First-principles data

Within DFT-r2SCAN, Mn2Au5Si in Pbam is found to have a density of 13.92 g/cm³, a mean distance to the nearest neighbour of 2.666 Å, a lattice constant a of 5.599 Å, a lattice constant b of 11.00 Å, a lattice constant c of 4.350 Å and a mean distance from the Mn site to its 12 nearest neighbours of 2.911 Å.
Within DFT-r2SCAN, PbHgZn2Te2Se2 in P1 is found to have an electron effective mass of 0.28 m_e.
Pb2YSbO6 in Fm-3m was studied in DFT-r2SCAN, where its formation energy equals -2.08 eV/atom.
Ti2Co3Ge in P63/mmc was studied in BEEF-vdW, where its density of states within about 0.4 eV of the Fermi level equals 1.150 states/eV per atom.